Calculated properties

Calculations on a free-standing (110) film of 8 cation layers cut from polar orthorhombic (Pca21) HfO2 (polar axis c, at +3% biaxial strain, bare) with r²SCAN+rVV10 (remark: not checked against measurements; it may have no barrier to the lower form; only metastable) yield a surface stress along the cell's 5.19 Å edge (positive if tensile) of -2.81 N/m, a surface stress perpendicular to the cell's 5.19 Å edge (positive if tensile) of 0.63 N/m and a magnitude of the shear surface stress along the cell's 5.19 Å edge of 0.02 N/m.